Computed values

Ca2PtGa (R3m) by r2SCAN+rVV10 => layer exfoliation energy 42.0 meV/Å², energy cost per atom of exfoliating a layer 170 meV per atom, monolayer density of states at the Fermi level 0.83 per eV per atom, work function of the layer 2.69 eV, layer thickness z_max − z_min from atomic coordinates 3.46 angstrom
C7H5N4Tl (C2/c) by r2SCAN+rVV10 => layer exfoliation energy 12.4 meV/Å², energy cost per atom of exfoliating a layer 9 meV per atom, single-layer ionisation potential 5.24 eV
AlSbSe4 (C2/m) by r2SCAN+rVV10 => layer exfoliation energy 16.6 meV/Å², energy cost per atom of exfoliating a layer 66 meV per atom, exfoliation energy E_exf referenced to a more stable stacking sequence 18.4 meV/Å², monolayer density of states at the Fermi level 0.24 per eV per atom, monolayer band overlap 0.21 eV
indium monotelluride (R3m) by r2SCAN+rVV10 => layer exfoliation energy 14.6 meV/Å², energy cost per atom of exfoliating a layer 59 meV per atom, single-layer ionisation potential 5.70 eV
Sr2CaN (Immm) by r2SCAN+rVV10 => layer exfoliation energy 49.8 meV/Å², energy cost per atom of exfoliating a layer 242 meV per atom, monolayer density of states at the Fermi level 0.47 per eV per atom, work function of the layer 2.76 eV, net magnetic moment of the monolayer 0.03 μB per formula unit
Ti3PoCl7 (P3m1) by r2SCAN+U+rVV10 => layer exfoliation energy 9.8 meV/Å², energy cost per atom of exfoliating a layer 41 meV per atom, exfoliation energy E_exf referenced to a more stable stacking sequence 10.5 meV/Å²
zirconium diiodide (Pmn2_1) by r2SCAN+rVV10 => layer exfoliation energy 15.5 meV/Å², energy cost per atom of exfoliating a layer 66 meV per atom, single-layer ionisation potential 4.33 eV
Fe7Sb10O18Cl8 (P-1) by r2SCAN+U+rVV10 => layer exfoliation energy 19.7 meV/Å², energy cost per atom of exfoliating a layer 47 meV per atom, single-layer ionisation potential 5.32 eV, monolayer electron affinity 3.29 eV
Sr2RhCu (R3m) by r2SCAN+rVV10 => layer exfoliation energy 45.0 meV/Å², energy cost per atom of exfoliating a layer 175 meV per atom, monolayer density of states at the Fermi level 0.94 per eV per atom, work function of the layer 2.82 eV, layer thickness z_max − z_min from atomic coordinates 3.77 angstrom
La2C (R-3m) by r2SCAN+rVV10 => layer exfoliation energy 71.4 meV/Å², energy cost per atom of exfoliating a layer 286 meV per atom, exfoliation energy E_exf referenced to a more stable stacking sequence 72.1 meV/Å², monolayer density of states at the Fermi level 0.92 per eV per atom, work function of the layer 3.53 eV
Sr6IrZn (C2/m) by r2SCAN+rVV10 => layer exfoliation energy 40.1 meV/Å², energy cost per atom of exfoliating a layer 273 meV per atom, monolayer density of states at the Fermi level 0.66 per eV per atom, work function of the layer 2.34 eV, layer thickness z_max − z_min from atomic coordinates 3.97 angstrom
NbVCSe2 (P3m1) by r2SCAN+rVV10 => layer exfoliation energy 25.8 meV/Å², energy cost per atom of exfoliating a layer 47 meV per atom, monolayer density of states at the Fermi level 0.20 per eV per atom, monolayer band overlap 0.54 eV, vacuum level difference between the two sides of the monolayer 0.17 eV
SnBiAs (C2/m) by r2SCAN+rVV10 => layer exfoliation energy 63.1 meV/Å², energy cost per atom of exfoliating a layer 149 meV per atom, monolayer density of states at the Fermi level 0.45 per eV per atom, work function of the layer 4.75 eV, layer thickness z_max − z_min from atomic coordinates 9.67 angstrom
zirconium triselenide (Cmcm) by r2SCAN+rVV10 => layer exfoliation energy 18.1 meV/Å², energy cost per atom of exfoliating a layer 46 meV per atom, exfoliation energy E_exf referenced to a more stable stacking sequence 20.5 meV/Å², single-layer ionisation potential 5.64 eV
AgTa2F12 (P-1) by r2SCAN+rVV10 => layer exfoliation energy 16.6 meV/Å², energy cost per atom of exfoliating a layer 27 meV per atom, single-layer ionisation potential 9.44 eV
GST124 (R-3m) by r2SCAN+rVV10 => layer exfoliation energy 19.9 meV/Å², energy cost per atom of exfoliating a layer 45 meV per atom, single-layer ionisation potential 4.99 eV